First-principles data

Task: estimate the BEEF-vdW on rev-vdW-DF2 geometries result for an ordered monolayer of the amine C4H11N (R-NH2 → RNH2*, R = butyl) on clean Pt(111) (molecules packed at 4.28 per nm², 2 to a cell) (remark: not checked against measurements).
Answer: reaction energy per molecule relative to the uncoated surface and gas-phase molecules (negative = favorable) -0.82 eV and φ (uncoated substrate) 5.92 eV

Task: estimate the rev-vdW-DF2 result for an ordered monolayer of the phosphonic acid C7H9O3P (R-PO(OH)2 → RPO3H* + H*, R = benzyl, H* on a surface anion) on bare (1̄11) surface of the monoclinic polymorph of HfO₂ (molecules packed at 4.58 per nm², 2 to a cell) (remark: not checked against measurements; a proton has passed between the heads, so the equation gives their average form).
Answer: reaction energy per molecule relative to the uncoated surface and gas-phase molecules (negative = favorable) -2.93 eV and energy change per unit area on reaction of the gas with the uncoated surface (negative if energy is released) -13.4 eV/nm²

Q: What does r2SCAN+rVV10 on rev-vdW-DF2 geometries give for an ordered monolayer of the phosphonic acid C4H11O3P (R-PO(OH)2 → RPO3H* + ½ H2, R = butyl) on bare RuAl(110) (3.99 molecules per nm², 1 per cell) (remark: not checked against measurements; r2SCAN+rVV10's magnetism here may be an artefact)?
A: The reaction energy per molecule relative to the uncoated surface and gas-phase molecules (negative = favorable) is -2.34 eV and the φ (uncoated substrate) is 4.80 eV.

Q: What does optB88-vdW on rev-vdW-DF2 geometries give for an ordered monolayer of the carboxylic acid C8H8O2 (R-COOH → RCOO* + H*, R = benzyl, H* on a surface anion) on bare wurtzite ZnO(10-10) (2.39 molecules per nm², 2 per cell) (remark: not checked against measurements)?
A: The reaction energy per molecule relative to the uncoated surface and gas-phase molecules (negative = favorable) is -3.15 eV.

Q: What does optB88-vdW on rev-vdW-DF2 geometries give for an ordered monolayer of the alkyne C8H6 (R-C≡CH → RCC* + ½ H2, R = phenyl) on clean Au(111) (molecules packed at 4.58 per nm², 2 to a cell) (remark: not checked against measurements; without the herringbone reconstruction)?
A: The reaction energy per molecule relative to the uncoated surface and gas-phase molecules (negative = favorable) is -0.29 eV.

Task: estimate the rev-vdW-DF2 result for an ordered monolayer of the carboxylic acid C19H38O2 (R-COOH → RCOO* + ½ H2, R = octadecyl) on bare tetragonal W2N(001), of the β-Mo2N type (5.46 molecules per nm², 1 per cell) (remark: not checked against measurements; the uncoated surface has a lower, rebuilt form).
Answer: reaction energy per molecule relative to the uncoated surface and gas-phase molecules (negative = favorable) -4.24 eV and energy change per unit area on reaction of the gas with the uncoated surface (negative if energy is released) -23.1 eV/nm²

Task: estimate the rev-vdW-DF2 result for an ordered monolayer of the sulfonic acid C10H5F17O3S (R-SO3H → RSO3* + H*, R = 1H,1H,2H,2H-perfluorodecyl, H* on a surface anion) on clean TiO₂ anatase (101) (molecules packed at 2.07 per nm², 2 to a cell) (remark: not checked against measurements).
Answer: reaction energy per molecule relative to the uncoated surface and gas-phase molecules (negative = favorable) -2.38 eV and energy change per unit area on reaction of the gas with the uncoated surface (negative if energy is released) -4.9 eV/nm²

Task: estimate the rev-vdW-DF2 result for an ordered monolayer of the amine C18H39N (R-NH2 → RNH2*, R = octadecyl) on bare CoSi2(111), ending in a Si-Co-Si trilayer (molecules packed at 4.1 per nm², 2 to a cell) (remark: not checked against measurements; not every molecule is bonded to the surface).
Answer: reaction energy per molecule relative to the uncoated surface and gas-phase molecules (negative = favorable) -2.15 eV and energy change per unit area on reaction of the gas with the uncoated surface (negative if energy is released) -8.8 eV/nm²

Q: What does BEEF-vdW on rev-vdW-DF2 geometries give for an ordered monolayer of the aminosilane C16H34F3NSi (O-H* + R-SiMe2(NMe2) → O-SiMe2R* + HNMe2, R = 12,12,12-trifluorododecyl) on hydroxylated α-Al2O3(0001), with 15.3 bridging OH per nm² (2.04 molecules per nm², 2 per cell) (remark: not checked against measurements)?
A: The reaction energy per molecule relative to the uncoated surface and gas-phase molecules (negative = favorable) is -0.85 eV.

Task: estimate the rev-vdW-DF2 result for an ordered monolayer of the alkyne C10H18 (R-C≡CH → RCC* + ½ H2, R = octyl) on clean Ag(111) (molecules packed at 4.63 per nm², 1 to a cell) (remark: not checked against measurements).
Answer: reaction energy per molecule relative to the uncoated surface and gas-phase molecules (negative = favorable) -0.67 eV, energy change per unit area on reaction of the gas with the uncoated surface (negative if energy is released) -3.1 eV/nm² and φ (uncoated substrate) 4.77 eV

Task: estimate the BEEF-vdW on rev-vdW-DF2 geometries result for an ordered monolayer of the thiol C18H38S (R-SH → RS* + ½ H2, R = octadecyl) on clean Ti(0001) (molecules packed at 4.49 per nm², 1 to a cell) (remark: not checked against measurements; r2SCAN+rVV10's magnetism here may be an artefact; without spin, though the layer may be magnetic).
Answer: reaction energy per molecule relative to the uncoated surface and gas-phase molecules (negative = favorable) -3.55 eV

Task: estimate the BEEF-vdW on rev-vdW-DF2 geometries result for an ordered monolayer of the amine C18H39N (R-NH2 → RNH2*, R = octadecyl) on clean GaN(101̄0) (molecules packed at 3.04 per nm², 1 to a cell) (remark: not checked against measurements; protons moved, so the layer isn't quite the equation's product).
Answer: reaction energy per molecule relative to the uncoated surface and gas-phase molecules (negative = favorable) -2.90 eV

Q: What does r2SCAN+rVV10 on rev-vdW-DF2 geometries give for an ordered monolayer of the thiol C11H24S (R-SH → RS* + ½ H2, R = undecyl) on bare Ta(110) (5.21 molecules per nm², 2 per cell) (remark: not checked against measurements)?
A: The reaction energy per molecule relative to the uncoated surface and gas-phase molecules (negative = favorable) is -3.74 eV and the φ (uncoated substrate) is 5.02 eV.

Q: What does r2SCAN+rVV10 on rev-vdW-DF2 geometries give for an ordered monolayer of the amine C6H7N (R-NH2 → RNH2*, R = phenyl) on bare hexagonal La2O3(0001) (4.99 molecules per nm², 2 per cell) (remark: not checked against measurements)?
A: The reaction energy per molecule relative to the uncoated surface and gas-phase molecules (negative = favorable) is -0.90 eV.

Q: What does optB88-vdW on rev-vdW-DF2 geometries give for an ordered monolayer of the phosphonic acid C6H6F9O3P (R-PO(OH)2 → RPO3H* + ½ H2, R = 1H,1H,2H,2H-perfluorohexyl) on clean Ru(0001) (molecules packed at 2.27 per nm², 1 to a cell) (remark: not checked against measurements)?
A: The reaction energy per molecule relative to the uncoated surface and gas-phase molecules (negative = favorable) is -2.27 eV.

Task: estimate the rev-vdW-DF2 result for an ordered monolayer of the aminosilane C8H21NSi (O-H* + R-SiMe2(NMe2) → O-SiMe2R* + HNMe2, R = butyl) on hydroxylated monoclinic ZrO2(-111), with 4.5 bridging OH per nm² (2.25 molecules per nm², 1 per cell) (remark: not checked against measurements; includes a rearrangement of the surface).
Answer: reaction energy per molecule relative to the uncoated surface and gas-phase molecules (negative = favorable) -1.12 eV and energy change per unit area on reaction of the gas with the uncoated surface (negative if energy is released) -2.5 eV/nm²